gadolinium niobium oxide (Gd3NbO7) (space group C222_1) / DFT-PBEsol / V/N 13.5 Å³/atom
Na2UO4 (space group Pbam) / DFT-PBEsol (remark: without LO-TO splitting) / highest-frequency Γ mode without LO–TO splitting 747 cm-1